{"compound": "atomic S adsorbed on bare Cu(111)", "system": "coverage 1.14 per nm²", "method": "rev-vdW-DF2", "shortest interfacial S-Cu bond, adsorbate S to substrate Cu [Å]": 2.22}